Calculated properties

PBEsol run on zirconium titanium nitride (ZrTi3N) (#221), neutral Ti vacancy (V_{Ti}), 40-atom host supercell finished: density of electronic states g(E) within roughly 0.4 eV on either side of the Fermi level = 1.013 states/eV per atom
r2SCAN run on Ta2Mo (P-3m1) finished: density of electronic states g(E) within roughly 0.4 eV on either side of the Fermi level = 0.952 states/eV per atom
HSE06 run on scandium platinum arsenide (Sc2Pt8As) (#123), neutral Pt vacancy (V_{Pt}) (site 2 of 3), 33-atom host supercell finished: density of electronic states g(E) within roughly 0.4 eV on either side of the Fermi level = 0.282 states/eV per atom
r2SCAN run on V-Fe-Ir compound V6FeIr (#200), Co substituting for Fe (Co_{Fe}), 1/4 substitution finished: density of electronic states g(E) within roughly 0.4 eV on either side of the Fermi level = 0.725 states/eV per atom
PBEsol run on InV4C2Sb (#187) finished: density of electronic states g(E) within roughly 0.4 eV on either side of the Fermi level = 0.782 states/eV per atom
LDA run on Ba-Sr-Ga-Al compound Ba4SrGaAl5 (#187) finished: density of electronic states g(E) within roughly 0.4 eV on either side of the Fermi level = 0.654 states/eV per atom
r2SCAN run on Ti5VAu2 (P-4m2), neutral V vacancy, 32-atom cell finished: density of electronic states g(E) within roughly 0.4 eV on either side of the Fermi level = 1.033 states/eV per atom
vdW-DF-C09 run on gray antimony (Sb), Li at a substitutional site (Li_{Sb}), 1/32 substitution finished: density of electronic states g(E) within roughly 0.4 eV on either side of the Fermi level = 0.264 states/eV per atom
HSE06 run on strontium ruthenium zinc oxide (Sr2RuZnO6) (#87), neutral Zn vacancy (V_{Zn}), 40-atom host supercell finished: density of electronic states g(E) within roughly 0.4 eV on either side of the Fermi level = 0.149 states/eV per atom, spin polarization near the Fermi level = 97.39 %, total magnetic moment per cell = 6 μB, highest spin magnetic moment among all atomic sites = 1.036 μB
rev-vdW-DF2 run on Ti-Rh-Al compound TiRh6Al5 (#65) finished: density of electronic states g(E) within roughly 0.4 eV on either side of the Fermi level = 0.505 states/eV per atom
vdW-DF2 run on Ca-Zn-Sn compound Ca2ZnSn (#123), neutral Ca antisite on the Sn site (Ca_{Sn}), 32-atom host supercell finished: density of electronic states g(E) within roughly 0.4 eV on either side of the Fermi level = 0.477 states/eV per atom
OFR2 run on cesium molybdenum bromide (Cs2MoBr6) (#225), Se substituting for Br (Se_{Br}), 1/24 substitution finished: density of electronic states g(E) within roughly 0.4 eV on either side of the Fermi level = 0.356 states/eV per atom, spin polarization near the Fermi level = 99.18 %, total magnetic moment per cell = 7.006 μB, highest spin magnetic moment among all atomic sites = 1.722 μB
optB88-vdW run on PtGaSi (P4/nmm), neutral Pt-on-Si antisite, 24-atom cell finished: density of electronic states g(E) within roughly 0.4 eV on either side of the Fermi level = 0.378 states/eV per atom
r2SCAN run on Co-Ni compound CoNi7 (#225) finished: density of electronic states g(E) within roughly 0.4 eV on either side of the Fermi level = 1.001 states/eV per atom, spin polarization near the Fermi level = -74.85 %, highest spin magnetic moment among all atomic sites = 1.940 μB
HSE06 run on InGaAsSb (P4mm), Se substituting for As, 1 in 8 finished: density of electronic states g(E) within roughly 0.4 eV on either side of the Fermi level = 0.304 states/eV per atom
mBEEF run on Sr-Mg-Sc-Au compound SrMg2ScAu4 (#166), neutral Mg vacancy (V_{Mg}), 32-atom host supercell finished: density of electronic states g(E) within roughly 0.4 eV on either side of the Fermi level = 0.526 states/eV per atom